{"formula": "Sc3NiC4(100)", "sg": "Immm, #71", "case": "6.8 Å film", "xc": "r2SCAN+rVV10", "E_surf [J/m²]": 2.50}
{"formula": "Mo4Ge3Si5", "sg": "P4mm", "case": "neutral Mo-on-Ge antisite (site 3 of 3), 48-atom cell", "xc": "DFT (r2SCAN)", "average outward relaxation of the first-neighbor shell around the defect [Å]": 0.011, "maximum host-atom displacement Δr_max [Å]": 0.041}
{"formula": "ScV3Ru4", "sg": "P4/mmm", "xc": "DFT (r2SCAN)", "a-axis lattice constant [Å]": 4.283, "c [Å]": 6.082}
{"formula": "KBiTe2(11-20)", "sg": "R-3m, #166", "case": "9.0 Å film", "xc": "HSE12", "remark": "doubtful: it includes the strain energy of another functional's geometry", "E_surf [J/m²]": 0.23}
{"formula": "ordered Mg0.4Zn0.6S", "sg": "Imm2, #44", "case": "neutral native S interstitial, 30-atom cell, from the pure elements", "xc": "r2SCAN+D3(BJ)", "remark": "doubtful: it includes the strain energy of another functional's geometry", "ΔE_f [eV]": 1.47}
{"formula": "CoNi5Cu4(110)", "sg": "P4/mmm, #123", "case": "7.0 Å film", "xc": "hybrid DFT (HSE06)", "remark": "doubtful: the cells may be in different spin or electronic states, so their differences needn't come from the stated change", "net spin moment [μB per atom]": 0.61}
{"formula": "In3GaAl2N6", "sg": "R3, #146", "case": "B-on-Ga substitution, 1 in 4", "xc": "r2SCAN+rVV10", "remark": "doubtful: it includes the strain energy of another functional's geometry", "ΔE_sub [eV]": 1.74}
{"formula": "Hf2Pt3Pd(110)", "sg": "P4mm, #99", "case": "4.8 Å film", "xc": "hybrid DFT (HSE06)", "remark": "doubtful: it includes the strain energy of another functional's geometry", "E_surf [J/m²]": 1.56}
{"formula": "Zr2TiNbN4", "sg": "P4mm", "case": "C substituting for N (next to 4 Nb, 1 Ti and 1 Zr), 1 in 16", "xc": "hybrid DFT (HSE06)", "density of states within about 0.4 eV of the Fermi energy [states/eV per atom]": 0.293}
{"formula": "Ru5Pt7", "sg": "Cm, #8", "case": "neutral Pt vacancy (site 1 of 7), 36-atom cell, Pt-rich", "xc": "DFT (r2SCAN)", "ΔE_f [eV]": 1.45}
{"formula": "NiCu2Si", "sg": "I-4m2", "xc": "hybrid DFT (HSE06)", "density of states within about 0.2 eV of the Fermi energy [states/eV per atom]": 0.293, "avg. Fermi velocity v_F [10⁵ m/s]": 10.00}
{"formula": "WCoNi2Si5", "sg": "P3m1", "case": "(11-20) surface, 3.7 Å film", "xc": "DFT-PBEsol", "density of states within about 0.2 eV of the Fermi energy [states/eV per atom]": 0.621}